When the CuIn3Sb2Te2 (100) surface (P-4m2) is calculated with r2SCAN+rVV10 (remark: from the mean of two unlike faces), the VBM depth below vacuum (semi-local functional) is 4.68 eV and the E_vac − E_CBM (semilocal DFT) is 4.56 eV.
When the Sr3Sc2O6 (11-20) surface (R-3c) is calculated with r2SCAN+rVV10, the VBM depth below vacuum (semi-local functional) is 3.96 eV and the E_vac − E_CBM (semilocal DFT) is -0.08 eV.
When the (110) surface of Ba2SrTi2O7 (I4/mmm) is calculated with r2SCAN+rVV10, the VBM depth below vacuum (semi-local functional) is 5.81 eV and the E_vac − E_CBM (semilocal DFT) is 3.44 eV.
When the Ba3In2O6 (110) surface (I4/mmm) (against: water) is calculated with r2SCAN+rVV10, the VBM depth below vacuum (semi-local functional) is 5.91 eV and the E_vac − E_CBM (semilocal DFT) is 4.57 eV.
When the (0001) face of Ba3(PO4)2 (tribasic barium phosphate) (R-3m) (atoms: as cut) is calculated with r²SCAN, the VBM depth below vacuum (semi-local functional) is 3.84 eV and the E_vac − E_CBM (semilocal DFT) is -2.10 eV.
When the CaNb2O4 (001) surface (Pbcm) is calculated with r²SCAN, the VBM depth below vacuum (semi-local functional) is 3.55 eV and the E_vac − E_CBM (semilocal DFT) is 2.02 eV.
When the (110) surface of BeSiP2 (I-42d) is calculated with r2SCAN+rVV10, the VBM depth below vacuum (semi-local functional) is 5.77 eV and the E_vac − E_CBM (semilocal DFT) is 4.36 eV.
We ran r2SCAN+rVV10 on the (100) surface of SrNb2O6 (Pm-3) (atoms: as cut) and found that its VBM depth below vacuum (semi-local functional) is 5.93 eV and its E_vac − E_CBM (semilocal DFT) is 3.97 eV.
We ran r2SCAN+rVV10 on the (10-10) surface of Mg5Te4Se (P3m1) and found that its VBM depth below vacuum (semi-local functional) is 6.05 eV and its E_vac − E_CBM (semilocal DFT) is 3.61 eV.
When the (11-20) surface of T2-MgAl2C2 (P-3m1) is calculated with r2SCAN+rVV10, the VBM depth below vacuum (semi-local functional) is 4.77 eV and the E_vac − E_CBM (semilocal DFT) is 2.68 eV.
When the Na2SiAs2 (010) surface (Ibam) (atoms: as cut) is calculated with r2SCAN+rVV10, the VBM depth below vacuum (semi-local functional) is 3.54 eV and the E_vac − E_CBM (semilocal DFT) is 2.64 eV.
When the NaZnAs (001) surface (P4/nmm) (against: CdTe) is calculated with r2SCAN+rVV10, the VBM depth below vacuum (semi-local functional) is 2.52 eV and the E_vac − E_CBM (semilocal DFT) is 1.57 eV.
We ran r2SCAN+rVV10 on the (010) surface of Ba2SiS4 (Pnma) and found that its VBM depth below vacuum (semi-local functional) is 5.90 eV and its E_vac − E_CBM (semilocal DFT) is 2.39 eV.
We ran r2SCAN+rVV10 on the Li7NbO6 (1-216) surface (R3) and found that its VBM depth below vacuum (semi-local functional) is 5.42 eV and its E_vac − E_CBM (semilocal DFT) is 1.16 eV.
When the BaCrF5 (110) surface (P212121) is calculated with r2SCAN+rVV10, the VBM depth below vacuum (semi-local functional) is 6.76 eV and the E_vac − E_CBM (semilocal DFT) is 3.22 eV.
When the Al2CS (0001) surface (R-3m) is calculated with r2SCAN+rVV10, the VBM depth below vacuum (semi-local functional) is 5.87 eV and the E_vac − E_CBM (semilocal DFT) is 3.09 eV.
When the (110) face of Cd2Ta2O7 (cadmium pyrotantalate) (Fd-3m) (against: water) is calculated with r2SCAN+rVV10 (remark: a learned potential puts a cut that couldn't be used 0.35 J/m² lower), the VBM depth below vacuum (semi-local functional) is 5.27 eV and the E_vac − E_CBM (semilocal DFT) is 2.66 eV.
When the (001) surface of Li2ZrS3 (C2/m) (against: Si) is calculated with r2SCAN+rVV10 (remark: about 1.3 eV more on a face of like energy), the VBM depth below vacuum (semi-local functional) is 4.55 eV and the E_vac − E_CBM (semilocal DFT) is 2.81 eV.